Relaxed structures from a DFT study of the etch step (*N)3Si(NH2) + HCl(g) → (*N)3SiCl + NH3(g) (HCl replacing NH2) on amorphous Si3N4 with 4.3 NH2 and 4.3 NH per nm²

They can include metastable forms, forms that only their symmetry keeps from distorting, and reference structures, such as a clean host or a free molecule. Many lattices were held, and may come from another functional. Learned potentials proposed many of the starting structures, and made any amorphous part.

A slab (1 Cl, 29 H, 46 N and 31 Si atoms), relaxed in r2SCAN+rVV10 with the first 39 atoms held:
107
Lattice="10.7284 0 0 0.5929 10.8538 0 0 0 25" pbc="T T F"
H 2.188 4.547 6
H 5.754 2.33 6.18
H 10.494 4.261 6.169
H 3.997 7.335 6.398
H 6.981 8.052 6.418
H 3.483 2.948 6.589
H 6.258 10.457 6.727
H 5.228 4.859 6.786
Si 1.007 4.577 6.898
H 1.956 8.568 7.009
H 10.335 1.802 7.179
N 3.734 6.919 7.282
Si 5.192 1.868 7.478
N 3.711 2.662 7.536
N 8.811 6.255 7.483
H 2.967 10.382 7.474
N 5.474 0.144 7.553
H 8.732 0.884 7.606
H 11.187 8.916 7.608
N 0.959 6.191 7.706
Si 7.428 7.49 7.714
N 8.138 0.096 7.828
Si 4.791 5.75 7.882
Si 2.231 7.385 7.867
N 10.335 8.554 8.019
N 1.193 3.546 8.275
Si 10.277 6.88 8.401
N 3.258 10.443 8.433
Si 10.619 2.415 8.501
N 6.178 6.616 8.522
Si 6.697 0.455 8.707
N 6.376 2.136 8.839
Si 2.889 3.427 8.774
Si 9.291 9.658 8.783
Si 8.696 4.95 8.914
N 7.897 8.588 8.904
N 9.094 3.269 8.985
N 3.942 4.813 9.137
N 2.371 7.853 9.543
Si 2.261 0.793 9.618
N 0.539 1.144 9.571
Si 3.488 9.262 9.633
Si 7.492 3.033 9.842
N 9.806 5.963 9.789
N 7.276 4.746 9.893
N 3.084 2.261 9.994
N 4.979 8.632 10.004
Si 6.637 8.916 10.044
Si 6.423 6.207 10.217
N 7.101 10.53 10.339
N 9.641 10.521 10.317
Si 3.934 5.096 10.819
N 3.415 10.559 10.811
Si 10.518 0.268 10.904
Si 1.96 7.088 11.1
N 7.037 7.59 11.105
N 5.002 6.298 11.221
N 2.3 5.353 11.263
N 7.779 2.471 11.465
Si 10.016 5.765 11.453
Si 8.416 10.327 11.513
Si 3.679 2.451 11.608
N 4.647 3.806 11.628
Si 4.695 7.945 11.628
N 0.954 9.681 11.617
N 10.511 4.119 11.828
N 0.385 7.048 11.782
N 3.023 8.004 12.137
N 4.737 1.262 12.228
N 10.479 1.367 12.276
Si 9.399 2.764 12.294
Si 1.444 4.216 12.25
Si 4.372 10.705 12.265
Si 10.627 8.58 12.438
N 8.954 8.853 12.376
N 8.732 6.034 12.538
Si 6.441 1.775 12.562
N 2.228 2.712 12.551
H 4.892 4.134 12.568
Si 7.894 7.509 12.573
N 5.248 9.279 12.596
Si 2.138 9.374 12.845
N 7.37 0.38 12.885
Si 1.27 1.415 13.219
H 8.563 5.3 13.224
N 2.927 10.849 13.314
H 5.763 9.112 13.459
H 7.907 10.705 13.744
N 6.227 2.768 13.934
N 8.987 3.243 13.901
N 1.515 4.988 13.929
N 0.855 8.822 13.884
H 6.677 3.67 14.01
H 1.008 5.874 13.951
N 6.987 7.637 14.03
H 2.542 5.186 14.199
H 6.247 6.954 14.219
H 5.295 2.855 14.316
H 8.289 2.693 14.392
H 9.817 3.287 14.484
H 1.129 4.343 14.625
Cl 4.404 5.432 14.63
H 0.959 8.209 14.679
N 0.835 1.961 14.811
H 7.538 7.755 14.872
H 0.103 1.409 15.248
H 1.635 1.952 15.438

A slab (1 Cl, 29 H, 46 N and 31 Si atoms), relaxed in r2SCAN+rVV10 with the first 39 atoms held:
107
Lattice="10.7284 0 0 0.5929 10.8538 0 0 0 25" pbc="T T F"
H 2.188 4.547 6
H 5.754 2.33 6.18
H 10.494 4.261 6.169
H 3.997 7.335 6.398
H 6.981 8.052 6.418
H 3.483 2.948 6.589
H 6.258 10.457 6.727
H 5.228 4.859 6.786
Si 1.007 4.577 6.898
H 1.956 8.568 7.009
H 10.335 1.802 7.179
N 3.734 6.919 7.282
Si 5.192 1.868 7.478
N 3.711 2.662 7.536
N 8.811 6.255 7.483
H 2.967 10.382 7.474
N 5.474 0.144 7.553
H 8.732 0.884 7.606
H 11.187 8.916 7.608
N 0.959 6.191 7.706
Si 7.428 7.49 7.714
N 8.138 0.096 7.828
Si 4.791 5.75 7.882
Si 2.231 7.385 7.867
N 10.335 8.554 8.019
N 1.193 3.546 8.275
Si 10.277 6.88 8.401
N 3.258 10.443 8.433
Si 10.619 2.415 8.501
N 6.178 6.616 8.522
Si 6.697 0.455 8.707
N 6.376 2.136 8.839
Si 2.889 3.427 8.774
Si 9.291 9.658 8.783
Si 8.696 4.95 8.914
N 7.897 8.588 8.904
N 9.094 3.269 8.985
N 3.942 4.813 9.137
N 2.371 7.853 9.543
Si 2.264 0.796 9.62
N 0.54 1.146 9.579
Si 3.487 9.264 9.633
N 9.811 5.964 9.782
Si 7.496 3.029 9.855
N 7.283 4.749 9.909
N 3.082 2.268 10
N 4.978 8.63 9.997
Si 6.634 8.919 10.04
Si 6.418 6.209 10.21
N 7.106 10.529 10.339
N 9.648 10.513 10.318
Si 3.935 5.089 10.822
N 3.422 10.561 10.81
Si 10.524 0.261 10.909
Si 1.96 7.077 11.101
N 7.026 7.592 11.103
N 5.003 6.294 11.217
N 2.299 5.343 11.264
Si 10.021 5.751 11.44
N 7.792 2.481 11.483
Si 8.422 10.318 11.51
Si 3.687 2.45 11.615
N 4.652 3.807 11.642
Si 4.701 7.942 11.621
N 0.965 9.671 11.615
N 10.508 4.1 11.778
N 11.11 7.033 11.796
N 3.028 7.994 12.133
N 4.748 1.264 12.216
Si 1.432 4.199 12.239
N 10.488 1.345 12.3
Si 9.414 2.738 12.305
Si 4.388 10.706 12.261
Si 10.641 8.573 12.441
N 8.969 8.838 12.373
N 8.744 6.028 12.546
Si 6.447 1.754 12.627
N 2.226 2.703 12.56
H 4.891 4.152 12.578
Si 7.896 7.518 12.56
N 5.255 9.275 12.588
H 8.126 5.248 12.751
Si 2.153 9.364 12.842
N 7.384 0.354 12.883
Si 1.29 1.392 13.232
N 2.946 10.831 13.31
H 5.769 9.116 13.452
H 7.998 10.719 13.766
N 1.469 4.97 13.923
H 0.981 5.867 13.92
N 0.87 8.817 13.884
N 6.218 2.634 14.044
N 9.046 3.088 13.959
N 6.975 7.619 14.009
H 8.892 4.072 14.153
H 2.493 5.148 14.213
H 6.217 6.948 14.168
H 5.373 3.125 14.304
H 7.041 2.997 14.502
H 9.792 2.775 14.577
H 1.043 4.344 14.611
Cl 4.373 5.403 14.605
H 0.976 8.199 14.677
N 0.868 1.859 14.853
H 7.522 7.682 14.859
H 0.263 1.18 15.307
H 1.699 1.938 15.434
